Simulation summary

BEEF-vdW run on BeGa2GeN4 (Pc), compare: mixture finished: formation energy calculated with the BEEF-vdW functional = -0.462 eV/atom, formation energy uncertainty from the BEEF-vdW ensemble = 0.146 eV/atom, spread in the energy relative to the mixture of competing phases = 4 meV per atom, fraction of ensemble samples in which its formation from the competing phases is energetically favourable = 0.00 %